Simulation summary

Calculations on GdEuLiSe3 in C2/m with r²SCAN+rVV10 yield a largest local spin moment inside an integration sphere of 6.99 Bohr magnetons.
Calculations on Tl2PbAt4 in Cmmm with r²SCAN+rVV10 yield a formation energy per atom of -0.5 eV/atom.
With r²SCAN+rVV10 shifted to the HSE06 gap, we obtain for bismuth tetrathiophosphate (BiPS4) in Ibca a n_a(589 nm) of 3.07, a real part of the refractive index for E ∥ b at 589 nm of 3.09 and a real part of the refractive index for E ∥ c at 589 nm of 3.02.
With r²SCAN+rVV10, we obtain for SnMg2Cl6 in P-31m an in-plane (ab) hole effective mass of 1.4 m0 and a c-axis hole mass m_h,c of 0.62 m0.
With r²SCAN+rVV10, we obtain for AgBa4Te3 in Pmmm an Ag 4d PDOS at E_F (states/eV/Ag atom) of 0.026, a Ba 5d PDOS at E_F (states/eV/Ba atom) of 1.04, a Te 5s PDOS at E_F (states/eV/Te atom) of 0.014 and a Te 5p PDOS at E_F (states/eV/Te atom) of 0.057.
With r²SCAN+rVV10, we obtain for C6H7NS in Pc an electron mass parallel to the b-axis of 0.87 m0 and a m_e*[001] of 1.3 m0.
Calculations on CuEu2O4 in I4/mmm with r2SCAN yield an energy above the hull (EAH) of 0.0 meV atom⁻¹, a cohesive energy of 5.28 eV/atom and a crystal density of 7.95 g/cm3.
Calculations on Zn5Au4Pt in P4/mmm with r2SCAN yield an ε″ (interband, 0.5 eV) of 77, an ε″ (interband, 0.75 eV) of 29, an ε″ (interband, 1 eV) of 18, an ε″ (interband, 1.25 eV) of 11, an ε″ (interband, 1.5 eV) of 6.5 and an ε″ (interband, 2 eV) of 6.0.